Calculated properties

tetragonal Ni$_{5}$GeAl in P4/mmm; PBEsol; volume: 12 Å³ per atom
HfZr3CN3 in Pm-3m; r2SCAN-L; density of states within about 0.2 eV of the Fermi level: 0.292 states/eV per atom
Ba2RuZnO6 in Fm-3m, +2% uniaxial strain along [111]; r2SCAN (remark: not the ground state); lattice constant a: 8.096 Å; density: 6.726 g/cm³; mean distance to the nearest neighbour: 2.132 Å; shortest distance from O to its first shell of neighbours: 1.931 Å; longest distance from O to its first shell of neighbours: 2.117 Å; mean transverse strain: -0.487 %
rhombohedral PtSnHfSe$_{6}$ in R3, +2.4% (0001) biaxial strain, out-of-plane dimension fixed; LDA; calculated band gap: 0.4 eV
orthorhombic CuCa$_{2}$Si in Amm2; PBEsol; volume: 23 Å³ per atom
trigonal Ga$_{2}$Au$_{2}$ScCa in P$\bar{3}$m1, at 2 gigapascals; r2SCAN; change in volume: -2.624 %
monoclinic Cd$_{4}$Se$_{3}$O in Cm; r2SCAN; calculated band gap: 0.2 eV
LaCuAl2Ga in I4mm; LDA; formation energy: -0.6 eV per atom